{"compound": "Fe3Ge", "space_group": "Pm-3m", "system": "-2% uniaxial strain along [001]", "method": "DFT (r2SCAN)", "calculated band gap [eV]": 0.00}
{"compound": "ZrCo2SiGe", "space_group": "I4mm", "method": "TM", "calculated band gap [eV]": 0.00}
{"compound": "MoAsP", "space_group": "Pca2_1", "system": "(001) in-plane biaxial strain of +1%", "method": "hybrid DFT (HSE06)", "calculated band gap [eV]": 0.00}
{"compound": "copper cobalt selenide (Cu2CoSe3)", "space_group": "Pmmn", "method": "DFT-PBEsol", "calculated band gap [eV]": 0.00}
{"compound": "C11b MoGe2", "system": "(100) in-plane biaxial strain of +2.4%", "method": "hybrid DFT (HSE06)", "calculated band gap [eV]": 0.00, "lab value": "unstrained MoGe2 (phase not stated): band gap = 0 eV (metallic, no gap)"}
{"compound": "Sb2Ga3As5", "space_group": "Imm2", "method": "DFT-PBEsol", "calculated band gap [eV]": 0.30}
{"compound": "lead zinc tungsten oxide (Pb2ZnWO6)", "space_group": "I4/m", "system": "under 3 GPa pressure", "method": "MGGAC", "calculated band gap [eV]": 2.60}
{"compound": "Au-Ag compound Au3Ag4", "space_group": "Immm", "method": "TM", "calculated band gap [eV]": 0.00}
{"compound": "cubic NiO", "method": "hybrid DFT (HSE06)", "remark": "doubtful", "calculated band gap [eV]": 2.98, "lab value": "band gap = 4.0 eV (rock-salt, approximate, gap for the d states)"}
{"compound": "Cs2PdF3Cl", "space_group": "Amm2", "method": "DFT (LDA)", "calculated band gap [eV]": 1.79}
{"compound": "Li-Ag-In compound Li2AgIn", "space_group": "F-43m", "method": "DFT (LDA)", "calculated band gap [eV]": 0.00}
{"compound": "indium tin selenide (InSnSe)", "space_group": "R-3m", "system": "constrained to the InSnTe lattice", "method": "r2SCAN+rVV10", "calculated band gap [eV]": 0.00}